DFT results

Within HSE06@PBE, BeCd₄Se₂Te₃ [Cm] (+1% uniaxial strain along [001]) is found to have a calculated direct band gap of 1.294 eV.